* amorphous Ga-Zn oxide (Ga:Zn = 1:5), Zn atom (bonded to 4 O at 1.92 to 2.08 Å) (the higher in coupling of 2 such), defect-free, quenched sample 6: DFT-r2SCAN (remark: such values missed their lab check; a learned potential made the glass) nuclear quadrupole coupling constant C_Q of ⁶⁷Zn 22.8 MHz, electric-field-gradient (EFG) asymmetry η 0.42
* aqueous cleavage of the Ge-Ge bond of GeH3-GeH3 (a cluster model of germanium) by F⁻ with NH4⁺, direct reaction with 1 M pre-associated etchant without forming an adduct, 3 extra explicit solvent waters: PBE0-D3(BJ)/SMD//B3LYP-D4 (remark: this method missed its lab check; no saddle was found, so a constrained structure stands in for it) relative Gibbs free energy of TS1 (Ge-F bond making, Ge-Ge bond breaking, 25 °C, separated reactants = 0) 143.0 kJ/mol, free energy of the second transition state (formation of the Ge–O bond) relative to the isolated reactants at 25 °C 142.2 kJ/mol
* atomic Mo adsorbed on Mo(321) precovered with 16.2 O per nm², 1.11 nm² cell: RPBE//rev-vdW-DF2 (remark: the same calculation in rev-vdW-DF2 missed its lab check on clean surfaces) formation energy, Mo(s) reference 1.25 eV, change in adsorption energy relative to the clean surface (positive = weaker binding) 0.76 eV
* amorphous SnO2, reaction Sn-O + CH3OH → Sn-OCH3 + H-O of one molecule with one Sn-O bond, at one 1.92 Å bond picked for a low transition state, with the attacked Sn bonded to 6 O, and the leaving O to 2 Sn at an angle of 140° to the bond, in the product: r2SCAN+rVV10 (remark: a learned potential made the glass; other bonds change too; the attacked bond doesn't fully break) r(Sn_attacked–O_leaving) 2.06 angstrom, internuclear distance r between the attacked tin and the oxygen of the attacking molecule 2.09 angstrom, O–H distance (O from the molecule, H the transferred atom) 3.54 angstrom, O(leaving)–H(transferred) distance 0.98 angstrom
* ZnO (P6$_{3}$mc), Cd replacing Zn at an edge-type threading dislocation with an a-type Burgers vector, Burgers vector 1/3⟨11-20⟩, line along [0001], glide plane (1-100), core structure: 8 ring, one defect per 10.4 Å of line: DFT-r2SCAN Cd nearest-neighbour distance at the dislocation core (q = 0) 2.27 angstrom, q_Löwdin(Cd) at the dislocation core, defect charge q = 0 1.43 e, distance from the dislocation core center to the most stable site, q = 0 2.1 angstrom, Voronoi excess volume, before segregation, of its most favourable core site at charge 0 3.1 %
* thermal atomic layer deposition of ruthenium on Ru(10-15) from (ethylbenzene)(1,3-cyclohexadiene)ruthenium and then NH$_{3}$, doses: 10 Pa for 2 s then 100 Pa for 10 s, with 5 s purges, PhEt: ethylbenzene, chd: 1,3-cyclohexadiene: a mean-field microkinetic model on rev-vdW-DF2 (worse than guessing on published processes) (remark: this model missed its lab check; every site acts as a step edge in the model; the precursor already loosens a ligand as it lands; the model has no sink for the precursor's carbon, so any that stays limits growth; by-products leave only because the model's crowding weakens their binding; self-limited growth, with solid C favoured; growth that counts as self-limited may still rise with the dose) net GPC (Ru, 200 °C) 0.49 atoms/nm², net GPC (Ru, 400 °C) 3.4 atoms/nm²
* amorphous In-Ga-Zn oxide (In:Ga:Zn = 2:1:2), Ga atom (bonded to 5 O at 1.90 to 2.04 Å), defect-free, quenched sample 7: HSE06 on r2SCAN geometries (remark: such values missed their lab check; a learned potential made the glass) ⁷¹Ga quadrupole coupling constant (C_Q) 17.0 MHz
* amorphous indium gallium zinc oxide with an atomic ratio of In:Ga:Zn = 1:3:6, O atom (bonded to 4 Zn; 3.52 Å from the defect) at an O vacancy holding one H (charge -1; as H on metal; the missing O was bonded to 3 In and 1 Zn; nearest metals In at 2.1 Å, Zn at 2.3 Å, In at 2.4 Å, In at 2.4 Å and In at 3.1 Å): HSE06 on r2SCAN geometries (remark: such values missed their lab check; a learned potential made the glass; it may ionize in a larger cell; metals trap two of the electrons, and in HSE06 such forms are almost never as stable as charge +1; the sign means little, as η is near 1) ¹⁷O quadrupole coupling constant (C_Q) 2.09 MHz
* N-substituted o-ZrO$_{2}$ (Pca2₁, polar) with N on 3.12% of anion sites and compensating vacancies on 1.56% of O sites, (001) film strained -2% biaxially, Zr$_{32}$O$_{61}$N$_{2}$ model cell, O migrating across the cation planes during uniform switching via Pbcm: r2SCAN+rVV10 V/N$_{cation}$ at the transition state 32.97 Å³, calculated bandgap (at the transition state) 3.28 eV
* adsorbate-free Re(0001) surface, ordered monolayer of the thiol C4H10S (R-SH → RS* + ½ H2, R = butyl): r2SCAN+rVV10 on rev-vdW-DF2 geometries (remark: this kind of calculation missed its lab check) grafting density giving the lowest per-molecule energy (of 3.81, 4.36 and 5.08) 3.81 molecules/nm²
* the aqueous cleavage of the Ge-H bond of GeH2(SiH3)-H (a cluster model of SiGe) by HF with H3O⁺, 3 further explicit waters, etchant at 1 mol/L, its parts already together, direct path with no adduct: r2SCAN-D4/SMD//B3LYP-D4 (remark: this method missed its lab check; ωB97M-V's barriers for Ge and SiGe are far above those from measured etch rates) Δ‡G at 25 °C (greatest increase from the reactants or any preceding local minimum) 122.2 kJ/mol, per-bond log10 TST rate (rate in s⁻¹) for 1 M preassociated etchant at T = 25 °C -8.6
* amorphous indium gallium zinc oxide with an atomic ratio of In:Ga:Zn = 2:1:3, Zn atom (bonded to 4 O; 3.69 Å from the defect) at an O vacancy (charge 0; the missing O was bonded to 1 In and 3 Zn; nearest metals In at 1.4 Å, Zn at 1.9 Å, Zn at 2.0 Å, Zn at 2.2 Å and Zn at 3.2 Å): HSE06 on r2SCAN geometries (remark: such values missed their lab check; a learned potential made the glass) nuclear quadrupole coupling constant C_Q of ⁶⁷Zn 25.8 MHz
* fully OH-passivated Si(111) (one group on each first-layer atom), band of the Si-O stretch of OH bonded to Hf and Si (2 modes per cell) at the reacting site after the step O-H* + HfCl4 → O-HfCl3* + HCl, lateral cell size 1.2 nm²: DFT-PBEsol (remark: an idealized termination; the product may have lower forms) ω$_{harm}$ (intensity-weighted mean) 693 cm⁻¹
* monoclinic ZrO2 (P21/c), Cl on O's site next to interstitial F, charge -1, spin 1/2, on the O site with 3 Zr at a mean 2.09 Å, about C1 symmetry, nucleus: Zr with 6 O at 2.12 to 2.30 Å and 1 Cl at 2.48 Å, with the most spin: r2SCAN on HSE06 geometries local spin population from Voronoi analysis 0.384 electrons
* sphalerite (ZnS), Na–Na complex (Na$_\text{Zn}$–Na$_\text{Zn}$), lowest formation energy configuration for each q: DFT-r2SCAN (remark: the pair may not be bound; not checked against measurements) transition level (0/2-) above E$_{v}$ 0.51 eV, shift per unit pressure of the (0/-2) defect level measured from the valence band edge, E$_{T}$ − E$_{V}$ 7 meV/GPa, pressure derivative of the (0/-2) level depth below the conduction-band minimum 51 meV/GPa
* the aqueous oxidation of the Si-B bond of Si(OH)3-BH3⁻ (a cluster model of boron-doped silicon) by HO2⁻, 3 further explicit waters, etchant at 1 mol/L, an alternative to the lowest path found, multistep oxidation: LC-ωPBE-D3(BJ)/SMD//B3LYP-D4 (remark: this method missed its lab check; continuum solvation is poor at so high a charge) Δ‡G at 25 °C (greatest increase from the reactants or any preceding local minimum) 117.6 kJ/mol